Calculated properties

PBE0-D3(BJ)//ωB97X-D3(BJ) gives the gas-phase dissociative ionization e⁻ + Si(OMe) → Si⁺ + OCH3 + 2 e⁻ (remark: not checked against measurements) a 0 K thermochemical limit for the reaction of 12.57 eV.
ωB97M-V//ωB97X-D3(BJ) predicts that the gas-phase DEA reaction TeBr<sub>2</sub> + e⁻ → TeBr⁻ + Br (remark: not checked against measurements) has a 0 K thermochemical limit for the reaction of -0.39 eV.